Simulation summary

1. amorphous Si2N2O with 1.7 NH2, 3.4 OH and 3.4 NH per nm², band of the N-H stretch of hydrogen-bonded NH bonded to two Si (the lower in wavenumber of 2 such; one mode per cell), 1.2 nm² cell: rev-vdW-DF2 (remark: not checked against measurements; one small patch, and a learned potential made the glass) infrared intensity (per cell, field normal to the surface) 12 km/mol